Simulation summary

cesium gold arsenide Cs₃Au₃As₂ (R3̄m) | r²SCAN+rVV10 | lowest optical phonon frequency at Γ: 40 1/cm | highest optical phonon frequency for q → 0 including the nonanalytic term: 227 1/cm
manganese mercury oxide MnHg₈O (C2/m) | r²SCAN | density ρ: 11.47 g/cc | crystal binding energy relative to isolated atoms: 1.34 eV atom⁻¹ | total density of states (TDOS) at EF: 0.19 per eV per atom
chromium orthovanadate-III | r²SCAN+U | volume expansion upon Li insertion: 3.3 % | average Li intercalation voltage: 2.26 V | average binding energy of interstitial Li: 2.26 eV atom⁻¹ | lithium uptake in atoms per formula unit: 1 | ΔE vs. competing phases (Li-filled host): 107 meV per atom
PdV₂Br₄Cl₂ (C2/m) | r²SCAN+U+rVV10 | atomic volume: 24.4 Å3/atom
thallium mercury telluride Tl₂HgTe₂ (Pbam) | HSE | computed smallest direct band-gap energy Eg,dir: 0.81 eV
manganese rhodium boride Mn₃RhB (P4mm) | GGA-PBE | computed bandgap energy: 0.00 eV
sodium cadmium fluoride NaCdF₃ (Pnma) | r²SCAN | modulus of rigidity (G): 20 GPa | E: 54 GPa
Sr₂BN₂(N₃) (R3̄m) | HSE | computed bandgap energy: 3.32 eV